Computed values

According to r2SCAN+rVV10, Ag3AsS4 (space group Pmn21) has a DOS effective mass of electrons mde of 0.22 m_e, a m*_DOS,h of 3.31 m_e, a smallest splitting between the lowest and next conduction bands near the conduction band minimum of 0.55 eV, an electron effective mass in the lightest direction of 0.21 m_e, an electron effective mass in the heaviest direction of 0.28 m_e and a magnitude of the exchange splitting of the conduction band edge of 0.00 eV. According to r²SCAN, LiCdBO3 (space group P-1) has an electronic contribution to the dielectric constant from r2SCAN of 3.13. At the r²SCAN level, the (01-11) surface of HfTaN (space group P3m1) shows a DFT-r2SCAN adsorption energy of atomic oxygen of -3.491 eV. According to r²SCAN, Pb3CuGe5O14 (space group C2/c) has a particle elongation (Gibbs–Wulff construction) of 1.23, a degree of flatness of the equilibrium particle shape of 1.01, a Wulff area fraction of the main facet family of 40 %, a Wulff-averaged surface energy of 0.82 J m⁻², an E_f of a 5 nm nanoparticle of -1.519 eV/atom and a particle sphericity from the Wulff construction of 0.91.